Simulation summary

When CN adsorbed on Si-terminated ZrSi2(021) (axes c < a < b) is calculated with optB88-vdW//rev-vdW-DF2 (remark: the same calculation in rev-vdW-DF2 missed its lab check), the formation energy (against CH4(g), NH3(g) and H2(g)) is 1.74 eV. We ran optB88-vdW//rev-vdW-DF2 on cyclo-CCHCHCHCH adsorbed on the N/Ti-terminated TiN(100) surface (remark: the same calculation in rev-vdW-DF2 missed its lab check) and found that its formation energy (against CH4(g) and H2(g)) is 6.02 eV. When H interstitial defect in a low-density amorphous InGaZnO$_{4}$ network (5.24 g cm⁻³) (site-averaged, E$_{F}$ at the CBM, relative to ½H$_{2}$) is calculated with HSE06 hybrid DFT (remark: a learned potential made the glass; not checked against measurements), the formation energy (charge +1) is -0.63 eV and the formation energy (charge -1, counting only the hydride at -1) is 0.86 eV. When CH$_{3}$C(O)CHC(CH$_{2}$)O/Ru(0001) is calculated with optB88-vdW//rev-vdW-DF2 (remark: the same calculation in rev-vdW-DF2 missed its lab check), the formation energy (against CH4(g), H2O(g) and H2(g)) is 3.60 eV. We ran HSE06 hybrid DFT on Cl interstitial in 1:1:4 (In:Ga:Zn) amorphous In-Ga-Zn oxide (site-averaged, E$_{F}$ at the CBM, relative to ½Cl$_{2}$) (remark: a learned potential made the glass; not checked against measurements) and found that its formation energy (charge -1) is -1.15 eV. We ran HISS on interstitial O near the interface of amorphous Al2O3 on amorphous InGaZnO4 (2.3 Å into the amorphous InGaZnO4 from interface 1, bonded to 2 O at charge +2, bonded to 2 Ga + 1 Zn at charge -2, Fermi level at the VBM of amorphous InGaZnO4, against O2 molecules) (remark: one site in one model; the defect moves or rebonds away from this site; not converged with the cell's size; not checked against measurements) and found that its formation energy (charge -1) is 3.05 eV. We ran r2SCAN meta-GGA on N-doped amorphous Ga-Zn-O (one N_O, Ga:Zn = 2:1) (O site, d(O–Ga) = 1.85, 1.92 Å and d(O–Zn) = 2.20, 2.24 Å in the defect-free cell, E$_{F}$ = E$_{CBM}$, chemical potentials from ½N$_{2}$ and ½O$_{2}$) (remark: a learned potential made the glass; not checked against measurements, and a related check on crystals missed; one site in one model; may include the glass's own relaxation) and found that its formation energy (charge +1) is 6.18 eV and its formation energy (charge -1) is 3.72 eV. We ran optB88-vdW//rev-vdW-DF2 on SiH$_{2}$CH$_{3}$ on Si-terminated TaSi$_{2}$(10$\bar{1}$2) (remark: the same calculation in rev-vdW-DF2 missed its lab check) and found that its formation energy (against CH4(g), SiH4(g) and H2(g)) is -0.62 eV. We ran HISS on interstitial H near the interface of HfO2 on In-terminated InP(001) (1.5 Å into the InP from interface 2, the lower cation-terminated (001) face of InP against HfO2, bonded to 1 P at charge +1, bonded to 1 P at charge -1, Fermi level at the VBM of InP, against H2 molecules) (remark: one site in one model; a charge may be bound only by the small cell; not checked against measurements) and found that its formation energy (charge 0) is 0.75 eV. When Ta(NH)Cl$_{5}$ adsorbed on the nitrogen-terminated (10$\bar{1}$1) face of epsilon-phase TaN is calculated with r2SCAN+rVV10//rev-vdW-DF2 (remark: the same calculation in rev-vdW-DF2 missed its lab check), the formation energy (against Ta(s), HCl(g), NH3(g) and H2(g)) is -9.18 eV. We ran DD-PBE0 on N on O's site in amorphous In-Zn oxide (In:Zn = 1:2) (at an O site originally bonded to Zn at 1.88 Å, Zn at 1.92 Å, Zn at 1.94 Å, Zn at 2.12 Å, Fermi level at the conduction band minimum, against ½N2 and ½O2) (remark: a learned potential made the glass; not checked against measurements, and a related check on crystals missed; a single hole may be bound too weakly; one site in one model) and found that its formation energy (charge 0) is 4.63 eV. When Al(CH$_{2}$CHCH$_{2}$)Cl(ads) on CoAl(110) with Al/Co termination is calculated with rev-vdW-DF2 (remark: this method missed its lab check), the formation energy (against Al(s), CH4(g), HCl(g) and H2(g)) is -0.39 eV.